Simulation summary

O3 adsorbed on the (10-15) face of ruthenium with an existing adlayer of 1.8 acac/nm², 1.69 nm² cell, acac: acetylacetonate by rev-vdW-DF2 (remark: the program warned about an electronic state; includes a transfer of charge that depends on the cell, and is probably overstated; an adsorbed state may be short-lived; only a state on top of the layer, and a chemisorbed one may have been missed; it may split as it lands) → adsorbate O–O bond length 1.31 Å